DFT results

At the r²SCAN+rVV10 level, the band of the C-C stretch of CH bonded to two C and Hf (mixed with the bend of CH bonded to two C and Hf; the higher in wavenumber of 2 such; 4 modes per cell) at the reacting site after the step O-Hf(C5H5)2Cl* + H2O → O-Hf(C5H5)2(OH)* + HCl (earlier: HfCp2Cl2 binds at O-H and loses Cl as HCl) on hydroxylated α-cristobalite SiO$_2$(101) (single silanols, 4.9 OH/nm²) (1.6 nm² cell) (remark: not checked against measurements; the product may have lower forms) shows an infrared intensity (per cell, field normal to the surface) of 0.7 km/mol.
According to rev-vdW-DF2, the band of the symmetric stretch of H bonded to Hf and Si (mixed with the antisymmetric stretch of H bonded to Hf and Si; 2 modes per cell) at the reacting site after the step O-H* + SiH3(NSi2H6) → O-SiH3* + disilazane on hydroxylated (-111) face of monoclinic-phase HfO$_2$ with singly coordinated OH at 2.3 nm⁻² and bridging OH at 2.3 nm⁻² (1.3 nm² cell) (remark: not checked against measurements; the product may have lower forms) has an infrared intensity (per cell, field normal to the surface) of 98 km/mol.
According to GGA-PBEsol, the band of the in-plane vibration of H bonded to three Ru (the lower in wavenumber of 2 such; 2 modes per cell) at the reacting site after the step H2 → H* + H* (H2 dissociates at a bond to H) on Ru(0001) + 1/4 ML O (hcp hollows, 2×2) (1.0 nm² cell) (remark: not checked against measurements; the product may have lower forms) has an infrared intensity (per cell, field normal to the surface) of 0.6 km/mol.
At the GGA-PBEsol level, the band of the antisymmetric Ge-Si stretch of Si bonded to two Cl and two Ge (mixed with the skeletal bend at Si bonded to two Cl and two Ge; one mode per cell) at the reacting site after the step SiCl2(g) → SiCl2* (at neighbouring atoms of two dimers in one row (bare Ge and bare Ge)) on clean Si(001)-2×1 (2.4 nm² cell) (remark: not checked against measurements; the product may have lower forms; rough, from few k-points) shows an infrared intensity (per cell, summed over both in-plane directions) of 31 km/mol.